- orthorhombic Zn2HfO4 (Pbam, no. 55): MS1 (remark: doubtful: it includes the strain energy of another functional's geometry) energy of formation -2.31 eV per atom
- cubic ErMnNi4 (F-43m, no. 216): r²SCAN energy of formation -0.41 eV per atom
- rhombohedral Be2Hg2Se3Te (R3m, no. 160): r²SCAN energy of formation -0.39 eV per atom
- tetragonal NbPdGe (I4/mmm, no. 139): HSE06 energy of formation -0.54 eV per atom
- TaNbAgNi (P4mm): PET-OMat-S (machine-learned potential) energy of formation 0.07 eV per atom
- AuAlTe2 (I-42d): rSCAN (remark: doubtful: it includes the strain energy of another functional's geometry) energy of formation -0.37 eV per atom
- BaCa8As2P4 (P1): WC (remark: doubtful: it includes the strain energy of another functional's geometry) energy of formation -1.14 eV per atom
- monoclinic ScBr2Cl (C2/m, no. 12): LDA (remark: doubtful: it includes the strain energy of another functional's geometry) energy of formation -2.15 eV per atom
- Ti3WRu4 (Pmmm): r²SCAN energy of formation -0.55 eV per atom
- trigonal TaSi2C3 (P3m1, no. 156): LAK (remark: doubtful: it includes the strain energy of another functional's geometry) energy of formation -0.04 eV per atom
- rhombohedral Ti2TaVC4 (R-3m, no. 166): HSE06 energy of formation -0.86 eV per atom
- orthorhombic LaLu3O4F4 (Imm2, no. 44): SevenNet-0 (machine-learned potential) energy of formation -3.57 eV per atom
- monoclinic IrRhPt4Al4 (C2/m, no. 12): PBEsol energy of formation -0.80 eV per atom
- antiperovskite Co3PdN: LDA (remark: doubtful: it includes the strain energy of another functional's geometry) energy of formation -0.11 eV per atom
- tetragonal Zr4V4SiGe3 (I4mm, no. 107): r²SCAN energy of formation -0.77 eV per atom
- orthorhombic CsPtH2 (Cmcm, no. 63): PBEsol energy of formation -0.33 eV per atom
- delafossite copper gallium oxide: RPA@r2SCAN energy of formation -1.58 eV per atom
- VWCuPt (Pmmm): HSE06 energy of formation -0.05 eV per atom
- monoclinic Au5Sn (C2/m, no. 12): PET-OMAD-S (machine-learned potential) energy of formation -0.04 eV per atom [measured: Au5Sn (ζ′, hcp, R32): formation enthalpy = -34.8 kJ/mol]
- trigonal BaCaLi2Zn2 (P-3m1, no. 164): r²SCAN energy of formation -0.10 eV per atom
- monoclinic Mg2RuInGa2 (C2/m, no. 12): r²SCAN energy of formation -0.21 eV per atom
- rhombohedral SrPdBi2O6 (R3, no. 146): SevenNet-l3i5 (machine-learned potential) energy of formation -1.26 eV per atom
- rhombohedral ScAs3Se2Te4 (R3m, no. 160): BEEF-vdW energy of formation -0.36 eV per atom
- MgSiO3 (C2/m): LAK (remark: doubtful: it includes the strain energy of another functional's geometry) energy of formation -3.08 eV per atom [measured: MgSiO3 (I): formation enthalpy = -1548.9 kJ/mol, or -3.2107 eV/atom (298.15 K, HF solution calorimetry)]
- monoclinic GaAl2NP2 (Cm, no. 8): PET-MAD-S 1.6 (machine-learned potential) energy of formation -0.72 eV per atom
- hexagonal Ti5V (P-62m, no. 189): HSE06 (remark: doubtful: it includes the strain energy of another functional's geometry) energy of formation 0.09 eV per atom
- CaAlGa3 (I-4m2): PET-OMat-S (machine-learned potential) energy of formation -0.34 eV per atom
- tetragonal In4GaN5 (I-4, no. 82): PET-OMat-S (machine-learned potential) energy of formation -0.06 eV per atom
- trigonal Ta2NbV2N5 (P3m1, no. 156): r²SCAN energy of formation -1.29 eV per atom
- Ti4CuGaC2 (P-6m2): PBEsol energy of formation -0.64 eV per atom
- Na2Cu2ZrS4 (C2/m): SevenNet-0 (machine-learned potential) energy of formation -1.03 eV per atom
- Ti2Au2CuZnAl2 (P-4m2): PBEsol energy of formation -0.35 eV per atom